{"compound": "low-density a-InGaZnO4 (ρ = 5.24 g/cm³)", "system": "Zn atom (bonded to 4 O; 3.49 Å from the defect) at an O vacancy holding one H (charge +1; as H on metal; the missing O was bonded to 1 In, 1 Ga and 1 Zn; nearest metals In at 2.1 Å, Zn at 2.4 Å, Ga at 3.3 Å, In at 3.5 Å and Zn at 3.7 Å)", "method": "r²SCAN", "remark": "not checked against measurements; a learned potential made the glass; includes a lasting rearrangement of the glass; without the cell's charged background, about 0.2 eV higher per unit of positive charge; with the core hole its sign may differ", "Zn 1s binding energy shift in the initial-state approximation, relative to the Zn mean in the pristine film [eV]": -0.05, "initial-state chemical shift of the Zn 1s XPS binding energy from the same atom's defect-free value [eV]": -0.06}